First-principles data

Ba1 Ge1 Se3 (Cmce) / GW (G0W0 from HSE06) / calculated electronic band gap: 2.29 eV
Mn5 O24 P6 Ti1 (P2_1) / r²SCAN+U / largest site-resolved magnetic moment: 3.90 Bohr magnetons / saturation magnetization: 0.00 T / energy of the lowest non-ferromagnetic order relative to the ferromagnetic state: -3 meV per magnetic atom